Computed values

hybrid DFT (HSE06) predicts that KRa2Nb3O10 in P1 has a computed smallest direct gap of 3.94 eV, a computed fundamental gap including spin–orbit effects of 3.34 eV, a crystal density of 6.48 g/cm³ and a signed distance to the hull of all other phases (positive above) of 16 meV atom⁻¹.
r2SCAN+rVV10 predicts that Rb4N5(N3)I2 in Amm2 has an atomic volume of 24.0 Å3/atom.
DFT (PBE) gives CaFeSi in P4/nmm a net magnetization of 0.00 μB/atom.
DFT (PBE) gives GdRh in Pm-3m a net magnetization of 0.00 μB/atom. In experiments on GdRh (phase not stated), the saturation moment per atom is 3.3 μB (4.2 K).
hybrid DFT (HSE06) predicts that LiBaPO4 in P31c has a computed smallest direct gap of 6.37 eV.
r2SCAN+rVV10 predicts that Ca2(CN2)Te in P2/m has a crystal density of 3.44 g/cm³, a signed distance to the hull of all other phases (positive above) of 56 meV atom⁻¹ and a cohesive energy of 5.33 eV atom⁻¹.
DFT (r2SCAN) predicts that IrBeAl in Fdd2 has a net magnetization of 0.00 μB/atom.
DFT (r2SCAN) gives Cu2Mn2O5 in C2/m a crystal density of 4.35 g/cm³.
hybrid DFT (HSE06) gives CsHfF5 in P4/mmm a computed electronic band gap of 8.71 eV.
DFT (PBE) gives Pr2O2(CO3) in Ama2 an atomic volume of 14.3 Å3/atom.
r2SCAN+rVV10 gives NiAs-type CoSe in P63/mmc a largest local moment of 1.50 Bohr magnetons, a magnetic polarization J of 0.52 T, an unsigned degree of spin polarisation at E_F of 8 % and a lowest energy among non-FM spin configurations, referenced to FM of 9 meV per magnetic atom.
DFT (PBE) gives Li8SnB in I4/mmm a formation enthalpy of -0.10 eV atom⁻¹.
DFT (PBE) predicts that NaCl-type LuS has a G of 42.3 GPa and an elastic modulus (E) of 112 GPa.
r2SCAN+rVV10 predicts that AgCu3TiS4 in P-43m has a formation enthalpy of -0.69 eV atom⁻¹.
r2SCAN+U predicts that Li2FeO4 in Pmn21 has a crystal density of 2.55 g/cm³ and a signed distance to the hull of all other phases (positive above) of 220 meV atom⁻¹.
r2SCAN+rVV10 gives CsLaTe2I in P-3m1 an atomic volume of 46.0 Å3/atom.